{"compound": "amorphous InGaZnO4 quenched at 3 K/ps", "system": "Zn atom (bonded to 3 O and 1 H; to 4 O without the defect; 1.72 Å from the defect) at an O vacancy holding one H (charge +1; as H on metal; the missing O was bonded to 2 Ga and 1 Zn; nearest metals Ga at 1.7 Å, Zn at 1.8 Å, Ga at 2.1 Å, Zn at 3.6 Å and In at 3.6 Å)", "method": "LAK on r²SCAN geometries", "remark": "such values missed their lab check; a learned potential made the glass; includes a lasting rearrangement of the glass", "quadrupole coupling C_Q of ⁶⁷Zn [MHz]": 24.0}